Task: estimate the DFT-HSE06 result for WHfO₄ in Cmmm.
Answer: computed energy gap 1.19 eV

Q: What does DFT-r2SCAN give for Ga₄Fe₃Sc₂ in Fmmm?
A: The ΔEf is -0.37 eV/atom.

Q: What does DFT-r2SCAN give for the (0001) surface of kagome Fe3Sn2 in R-3m (remark: perhaps lowered by a distortion)?
A: The surface energy σ is 0.93 J/m².

Q: What does r2SCAN+U give for MnZnF₅ in C2/c?
A: The largest atom-resolved magnetic moment is 3.28 Bohr magnetons, the magnetization is 0.00 T and the energy of the lowest non-ferromagnetic order relative to the ferromagnetic state is -13 meV per magnetic atom.

Q: What does DFT-r2SCAN give for the (001) surface of Zn₃NaKO₄ in Cm?
A: The surface energy σ is 0.67 J/m².

Task: estimate the DFT-r2SCAN result for FeB₄ in Pnnm (remark: the magnetic order is undecided).
Answer: magnetic moment per atom 0.04 μ_B/atom

Task: estimate the r2SCAN+rVV10 result for Sc₂CsF₇ in Cmmm.
Answer: computed energy gap 6.22 eV

Task: estimate the the RPA on formation and cohesion (on r2SCAN's orbitals) result for CuPt₃Hf₂ in P4mm.
Answer: RPA atomization energy per atom 6.40 eV/atom and energy of formation from the elements within the RPA -0.956 eV/atom

Task: estimate the r2SCAN+rVV10 result for InZn₂PN₄ in Pmn2₁.
Answer: K0 185 GPa

Q: What does r2SCAN+rVV10 give for Zr₅RbTe₈ in C2/m?
A: The K0 is 42 GPa.

Q: What does PBEsol+DMFT at 600 K with a fixed double counting give for Ni₂Co₃Y in P6/mmm?
A: The magnetic-ion share of the DMFT DOS at the gap edge where that share is smaller (0 if gapless or if a wide band sets the gap) is 0.00 % and the mean persistent Co moment (DMFT) is 0.75 Bohr magnetons.

Task: estimate the r2SCAN+rVV10 result for SeS₇ in P-1.
Answer: ρ 2.38 g/cm^3, formation energy with respect to competing phases 22 meV atom⁻¹ and cohesive energy 2.98 eV/atom

Task: estimate the DFT-HSE06 result for Hf₃GeO₈ in I-42m.
Answer: computed energy gap 6.37 eV

Q: What does DFT-r2SCAN give for the (110) surface of AuAl in Pnma?
A: The surface energy σ is 1.12 J/m².

Q: What does r2SCAN+rVV10 give for Mg₂Na₂KH₇ in I4/mmm?
A: The magnetic moment per atom is 0.00 μ_B/atom.

Task: estimate the DFT-r2SCAN result for the (102) surface of GaZn₂AgS₄ in I-42m.
Answer: E_vac − E_VBM 6.05 eV

Task: estimate the DFT-r2SCAN result for Pt₂CaB in P6₂22.
Answer: computed energy gap 0.00 eV

Task: estimate the r2SCAN+rVV10 result for the (101) surface of Zn(OH)2 in P212121.
Answer: E_vac − E_VBM 5.88 eV

Task: estimate the DFT-r2SCAN result for ZrTi4Be5 in P4/mmm.
Answer: magnetic moment per atom 0.00 μ_B/atom

Task: estimate the DFT-HSE06 result for BaInAlTe4 in P4/nbm.
Answer: computed direct band gap 1.84 eV and computed fundamental gap including spin–orbit effects 1.36 eV

Q: What does DFT-r2SCAN give for the (212) surface of NiCoTi₂ in P4/mmm?
A: The surface energy σ is 2.28 J/m².

Task: estimate the DFT-r2SCAN result for TaScC in Pmmn.
Answer: ρ 8.53 g/cm^3, formation energy with respect to competing phases 6 meV atom⁻¹, cohesive energy 7.17 eV/atom and density of states at the Fermi level 0.30 per eV per atom

Task: estimate the DFT-r2SCAN result for PKU-5 (Al4B6O15).
Answer: r2SCAN electronic dielectric constant 2.58

Q: What does DFT-r2SCAN give for the (10-14) surface of Al₂Rh₃Sc in P-3m1?
A: The surface energy σ is 1.96 J/m².